With PET-MAD (a learned potential), we obtain for a (11-22) grain boundary in Ru with interstitial S at site 1 and substitutional S at the loose site an average segregation energy per defect of -0.759 eV, a grain-boundary energy γGB of -0.49 J/m² and an excess volume ΔV/A of 1.06 Å.